Within MACE-MPA-0 (machine-learned potential), Fe3Co4Ni2Si3 (P-3m1) (biaxial ε∥ = -1%, (0001) plane) is found to have an elastic strain energy of 3.117 meV/atom and a mean biaxial stress (tension positive) of -4.547 GPa.